With PBEsol, we obtain for the (110) Ti2CN surface (P4/mmm) (6.4 Å thick film) a ⟨dNN⟩ of 2.075 Å, a film thickness (nucleus to nucleus) of 4.378 Å and a shortest interatomic contact of 2.008 Å.

Calculations on a (110) film of Li2GaPTe (about 10 Å thick (on the ordered crystal's own axes), with Ag for the outermost Li) with PBE yield a ⟨dNN⟩ of 2.556 Å, a thickness excluding van der Waals radii of 7.868 Å and a nearest-neighbour separation between a substitutional atom and the host film of 2.468 Å.

Calculations on a (010) slab of barium strontium copper oxide BaSrCuO3 (Imm2) (6.0 Å thick film) with PBEsol yield a ⟨dNN⟩ of 2.128 Å, a film thickness (nucleus to nucleus) of 3.973 Å and a shortest interatomic contact of 1.878 Å.

Calculations on the (11-20) CdHgSTe surface (P3m1) (4.4 Å thick film) with PBEsol yield a ⟨dNN⟩ of 2.525 Å, a film thickness (nucleus to nucleus) of 3.095 Å and a shortest interatomic contact of 2.440 Å.

Calculations on the (11-20) Ti2InC MAX phase surface (4.7 Å thick film) with PBEsol yield a ⟨dNN⟩ of 2.248 Å, a film thickness (nucleus to nucleus) of 3.179 Å and a shortest interatomic contact of 1.999 Å.

Calculations on an isolated sheet of MoAsI (R3m) (1-layer-thick film) with PBE+D3(BJ) yield a ⟨dNN⟩ of 2.648 Å, a thickness excluding van der Waals radii of 3.618 Å and a unit cell dimension a of 3.398 Å.

With PBE, we obtain for a (100) slab of lanthanum manganese iron germanide LaMnFeGe2 (I-4m2) (4.1 Å thick film) a ⟨dNN⟩ of 2.501 Å, a film thickness (nucleus to nucleus) of 3.057 Å and a shortest interatomic contact of 2.363 Å.

With r2SCAN, we obtain for the (001) surface of KSbS2 (C2/c) (11.7 Å film) a ⟨dNN⟩ of 2.608 Å, a film thickness (nucleus to nucleus) of 9.161 Å and a shortest interatomic contact of 2.350 Å.

With PBE, we obtain for a (10-10) slab of titanium cobalt silicide TiCoSi (P-62m) (20.9 Å thick film) a ⟨dNN⟩ of 2.410 Å, a film thickness (nucleus to nucleus) of 19.76 Å and a shortest interatomic contact of 2.298 Å.

With PBEsol, we obtain for a (010) slab of La3Pb7 intermetallic (Cmmm) (13.0 Å thick film) a ⟨dNN⟩ of 3.335 Å, a film thickness (nucleus to nucleus) of 10.12 Å and a shortest interatomic contact of 3.298 Å.

Calculations on a (11-20) slab of niobium vanadium nitride NbVN2 (P3m1) (7.7 Å thick film) with PBEsol yield a ⟨dNN⟩ of 1.893 Å, a film thickness (nucleus to nucleus) of 6.427 Å and a shortest interatomic contact of 1.820 Å.

Calculations on a thin (001)-oriented layer of Pd (palladium) (approx. thickness 10 Å, Cu instead of the outermost Pd) with PBE yield a ⟨dNN⟩ of 2.635 Å, a thickness excluding van der Waals radii of 7.400 Å and a nearest-neighbour separation between a substitutional atom and the host film of 2.598 Å.

With PBEsol, we obtain for the (110) surface of tetragonal CrB (I41/amd) (6.1 Å film) (remark: doubtful) a ⟨dNN⟩ of 1.900 Å, a film thickness (nucleus to nucleus) of 5.099 Å and a shortest interatomic contact of 1.719 Å.

Calculations on the (100) monoclinic InGaO3 surface (6.4 Å thick film) with PBEsol yield a ⟨dNN⟩ of 1.914 Å, a film thickness (nucleus to nucleus) of 4.288 Å and a shortest interatomic contact of 1.852 Å.

With PBEsol, we obtain for a sheet of Ta3SeS5 a ⟨dNN⟩ of 2.469 Å, a thickness excluding van der Waals radii of 3.232 Å, a unit cell dimension a of 5.795 Å, an average distance from S to its 3 nearest neighbors of 2.459 Å and an average distance from Se to its 3 nearest neighbors of 2.591 Å.

Calculations on the (110) surface of TaNbC2 (P4/mmm) (4.5 Å film) with PBEsol yield a ⟨dNN⟩ of 2.130 Å, a film thickness (nucleus to nucleus) of 2.269 Å and a shortest interatomic contact of 2.112 Å.